Within r2SCAN on HSE06 geometries, Ge on Al's site next to Hf on Al's site in wurtzite AlN (P63mc) (charge -1, spin 1/2, about Cs symmetry, nucleus: N with 4 Al at 1.89 to 1.91 Å, 3.5 Å from the atom with the most spin, mean of 2 alike) is found to have a C_Q(¹⁴N) of 0.17 MHz and a Voronoi spin population of the atom of 0.022 electrons.